Simulation summary

* GaAl3Sb3As in R3m, rhombohedral: hybrid DFT (HSE06) calculated energy band gap 0.9 eV